Compound & System & Functional & Remark & Result \\
\hline
gaseous RuF3 & name: ruthenium trifluoride & G0W0@ωB97X-D3(BJ)//ωB97X-D3(BJ) & not checked against measurements & binding energy of occupied level 13, counted from the highest, with levels of like energy grouped 17.2 eV; binding energy of occupied level 14, counted from the highest, with levels of like energy grouped 17.3 eV; binding energy of occupied level 15, counted from the highest, with levels of like energy grouped 17.8 eV; binding energy of occupied level 16, counted from the highest, with levels of like energy grouped 35.5 eV; binding energy of occupied level 17, counted from the highest, with levels of like energy grouped 36.3 eV \\
Si3N4 on the polar faces of GaN & Ga atom (bonded to 4 N at 1.84 to 1.96 Å; 1.8 Å from the defect's centre; 1.5 Å into the GaN from the interface at the N face (000-1) of GaN) at an N dangling bond (backed by three Ga) (charge -1; 0.9 Å into the GaN from the interface at the N face (000-1) of GaN) in a stack & r²SCAN ΔSCF on HSE06 geometries & atoms' shifts narrowly missed their lab check; one small model of the interface & Ga 2p binding energy shift with respect to the same atom without the defect -0.96 eV \\